{"compound": "N on C's site near the interface of nitrided SiO2 on the polar faces of 4H-SiC", "system": "6.4 Å into the 4H-SiC from interface 1 (4H-SiC Si face (0001), SiO2 nitrided)", "method": "HISS", "remark": "one site in one model; shallow levels aren't counted", "stable charge across the gap of 4H-SiC [e]": 1}